- Sn₂Mg₂As₃P (space group C2): r2SCAN+rVV10 bulk modulus 57 GPa
- CuMgVO4 (space group Cmcm): DFT-HSE06 net magnetic moment 0.00 μB/atom
- Ba7La16Cu4Pt4SnO40 (space group P1): r2SCAN+U density 7.36 g/cm³, energy above competing phases 53 meV/atom
- Ga₄As₃P (space group P4̄3m), (110)-oriented surface: DFT-r2SCAN surface energy 0.76 J/m2
- SnTi₇Zn₁₆O₃₂ (space group C2/m): r2SCANh theoretical band gap with spin-orbit coupling 2.94 eV, density 5.52 g/cm³, energy above competing phases 32 meV/atom
- HfTi3Si2 (space group Fmm2): DFT-r2SCAN density 6.42 g/cm³, energy above competing phases 46 meV/atom, states at Fermi level 0.42 per eV per atom
- Zn₂GeTe₄ (space group I4̄): DFT-HSE06 theoretical least direct gap 1.17 eV, theoretical band gap with spin-orbit coupling 0.68 eV
- AgLa₄O₇ (space group C2/m), (201̄)-oriented surface: DFT-r2SCAN surface energy 0.82 J/m2
- stannite ZnCu₂SiTe₄: DFT-r2SCAN volume 26.6 Å³/atom
- Pt₄Ba₃Sb₄ (space group Immm): r2SCAN+rVV10 theoretical band gap 0.00 eV
- V2InC (space group P63/mmc): phonons alone in r2SCAN, at 300 K mean free path of electrons at 300 K in r2SCAN 5.4 nm
- CdGa4Sb4Te (space group R3m): the study of doping limits (r2SCAN, against HSE06's band edges) p-type doping limit above the valence-band top -0.26 eV, n-type doping limit below the conduction-band bottom -0.26 eV, lower doping limit -0.26 eV
- Ag₇LiGe₄Se₄S₈ (space group P1): r2SCANh formation energy -0.40 eV/atom
- MgLaSi₂ (space group I4₁/amd), (110)-oriented surface: DFT-r2SCAN work function 3.66 eV
- V₆CN₂ (space group P3̄1m): DFT-r2SCAN bulk modulus 279 GPa
- BiAcLi (space group P6̄m2): r2SCAN+rVV10 largest atomic moment 0.25 μB, magnetisation 0.12 T, size of the spin polarisation at Fermi level 43 %
- delta-Ni2Al3 (space group P-3m1), (11-20) surface, no spin: DFT-r2SCAN work function 4.80 eV
- Ti₂NpO₆ (space group C2/m): DFT-r2SCAN formation energy -3.46 eV/atom
- ScHf4N4 (space group I4/m), dilute Mo solute: DFT-r2SCAN heat of solution of Mo 0.97 eV, heat of solution of Mo at saturation 1.12 eV, change of volume by one atom of Mo -4.6 Å³
- Sn₃PdEr₃ (space group C2/m), (113)-oriented surface: DFT-r2SCAN work function 4.05 eV
- Mg3(AsO4)2 (space group Cmce), (131) surface: r2SCAN+U surface energy 1.04 J/m2
- ZrGa2 (space group I41/amd), (118) surface: r2SCAN+rVV10 work function 4.19 eV
- Tc4Fe3Ga2 (space group P-1): DFT-r2SCAN density 9.65 g/cm³, energy above competing phases 103 meV/atom, cohesive energy 5.03 eV/atom, states at Fermi level 0.72 per eV per atom
- ZnCdMg₂Se₄ (space group I4̄2m): r2SCAN+rVV10 binding energy of a hydrogen-like donor 39.1 meV, orbital radius of a hydrogen-like donor 23.0 Å, static permittivity that screens a point charge 8.0